Calculated properties

the transition state of the gas-phase ligand exchange RuF5 + Si2H6 → RuHF4 + SiH3SiH2F (quartet path) was studied in ωB97X-D3(BJ), where its Ru-F distance (breaking bond) equals 1.95 Å, its Ru-F Mayer bond order (breaking bond) equals 0.49, its Si-H distance (breaking bond) equals 1.74 Å, its Si-H Mayer bond order (breaking bond) equals 0.37, its Ru-H distance (forming bond) equals 1.70 Å and its Ru-H Mayer bond order (forming bond) equals 0.55.